AlN (aluminium nitride) (P6_3mc), (10-10) cleavage with Mn replacing Al atoms at the fracture plane, wurtzite structure, 1.62 Mn per nm² or 1 per 4 primitive cells of the plane, neutral cell, cut between atomic planes 1.79 Å apart, with Al and N outermost on both sides by r2SCAN+rVV10 on r2SCAN geometries (remark: not checked against measurements) -> change in rigid work of separation per Mn atom relative to the pure crystal -1.55 eV, critical stress σc for rigid cleavage, estimated at the r²SCAN peak-stress opening 42.5 GPa, estimated change in peak cohesive stress (σ_max − σ_max,pure)/σ_max,pure at the r2SCAN peak-traction opening -6.2 %